compound; symmetry; case; functional; remark; result
4H-SiC; P63mc; Sc on Si's site next to interstitial F, 4H polytype, charge 0, C1 symmetry; r2SCAN; -; "d(F–C) at the defect 1.428 Å; total spin moment m_spin 0 μB"
Ru(0001) with one fcc-bound H atom per top-layer Ru atom; -; "F atom (bonded to C; one of 3 alike) of intact adsorbed CF3, adsorbate coverage of 0.99 per nm²"; r²SCAN+rVV10; at best metastable, as a reacted form is lower; "F–C bond length 1.35 Å; vertical offset Δz from the highest non-H atom of the pre-adsorption surface 3.0 Å"